Computed values

triclinic C3H10CaCl2N2O4 (P-1) / r²SCAN+rVV10 / effective mass of electrons along the crystallographic c axis: 4.8 m_e / me* at 16° from the (100) plane normal: 7.9 m_e / electron effective mass m* along a direction tilted 17° from the reciprocal axis b*: 35 m_e